At the LDA level, AbA-BcB-AbA-BcB-AbA-stacked 5-layer WSe2 (stacking sequence read from the bottom up, capital letters denote anions) (remark: not checked against measurements) shows a difference in mean electrostatic potential at the atomic sites (layer 2 minus layer 1, counted from the bottom) of -49.6 mV, a difference in mean electrostatic potential at the atomic sites (layer 3 minus layer 2, counted from the bottom) of 60.7 mV, a difference in mean electrostatic potential at the atomic sites (layer 4 minus layer 3, counted from the bottom) of -60.7 mV and a difference in mean electrostatic potential at the atomic sites (layer 5 minus layer 4, counted from the bottom) of 49.6 mV. At the rev-vdW-DF2 level, an 8-layer stack of WS2 in AbA BcB CaC AbA BcB CaC AbA BcB stacking (sites lettered from the bottom, anions in capitals) (remark: not checked against measurements) shows a difference in mean electrostatic potential at the atomic sites (layer 2 minus layer 1, counted from the bottom) of -52.3 mV, a difference in mean electrostatic potential at the atomic sites (layer 3 minus layer 2, counted from the bottom) of -61.1 mV, a difference in mean electrostatic potential at the atomic sites (layer 4 minus layer 3, counted from the bottom) of -61.2 mV, a difference in mean electrostatic potential at the atomic sites (layer 5 minus layer 4, counted from the bottom) of -61.1 mV, a difference in mean electrostatic potential at the atomic sites (layer 6 minus layer 5, counted from the bottom) of -61.2 mV and a difference in mean electrostatic potential at the atomic sites (layer 7 minus layer 6, counted from the bottom) of -61.3 mV. According to optB86b-vdW, a 5-layer stack of BN in Ab Ba Ab Ba Ab stacking (stacking sequence read from the bottom up, capital letters denote anions) (remark: not checked against measurements) has a difference in mean electrostatic potential at the atomic sites (layer 2 minus layer 1, counted from the bottom) of 23.9 mV, a difference in mean electrostatic potential at the atomic sites (layer 3 minus layer 2, counted from the bottom) of 1.2 mV, a difference in mean electrostatic potential at the atomic sites (layer 4 minus layer 3, counted from the bottom) of -1.2 mV and a difference in mean electrostatic potential at the atomic sites (layer 5 minus layer 4, counted from the bottom) of -23.9 mV. According to rev-vdW-DF2, a 5-layer stack of MoS2 in AbA BcB AbA BcB CbC stacking (stacking sequence read from the bottom up, capital letters denote anions) (remark: not checked against measurements) has a difference in mean electrostatic potential at the atomic sites (layer 2 minus layer 1, counted from the bottom) of -51.2 mV, a difference in mean electrostatic potential at the atomic sites (layer 3 minus layer 2, counted from the bottom) of 60.4 mV, a difference in mean electrostatic potential at the atomic sites (layer 4 minus layer 3, counted from the bottom) of -62.2 mV and a difference in mean electrostatic potential at the atomic sites (layer 5 minus layer 4, counted from the bottom) of -10.2 mV. At the LDA level, a 4-layer stack of InSe in AbbA CaaC AbbA BccB stacking (stacking sequence read from the bottom up, capital letters denote anions) (remark: not checked against measurements) shows a difference in mean electrostatic potential at the atomic sites (layer 2 minus layer 1, counted from the bottom) of 38.6 mV, a difference in mean electrostatic potential at the atomic sites (layer 3 minus layer 2, counted from the bottom) of -15.2 mV and a difference in mean electrostatic potential at the atomic sites (layer 4 minus layer 3, counted from the bottom) of -34.6 mV. At the r²SCAN+rVV10 level, 4-layer MoSe2 with AbA BcB CbC BaB stacking (stacking sequence read from the bottom up, capital letters denote anions) (remark: not checked against measurements) shows a difference in mean electrostatic potential at the atomic sites (layer 2 minus layer 1, counted from the bottom) of -39.7 mV, an areal density of electrons transferred upward from layer 1 to layer 2 of 1.40 ×10¹² cm⁻², a difference in mean electrostatic potential at the atomic sites (layer 3 minus layer 2, counted from the bottom) of -1.8 mV, an areal density of electrons transferred upward from layer 2 to layer 3 of -0.02 ×10¹² cm⁻², a difference in mean electrostatic potential at the atomic sites (layer 4 minus layer 3, counted from the bottom) of -54.2 mV and an areal density of electrons transferred upward from layer 3 to layer 4 of 1.56 ×10¹² cm⁻². At the HSE06 on r²SCAN+rVV10 geometries level, a 4-layer stack of H-MoTe2 in AbA BcB CbC AcA stacking (stacking sequence read from the bottom up, capital letters denote anions) (remark: not checked against measurements) shows a difference in mean electrostatic potential at the atomic sites (layer 2 minus layer 1, counted from the bottom) of -41.8 mV, a difference in mean electrostatic potential at the atomic sites (layer 3 minus layer 2, counted from the bottom) of 0.0 mV and a difference in mean electrostatic potential at the atomic sites (layer 4 minus layer 3, counted from the bottom) of 41.8 mV.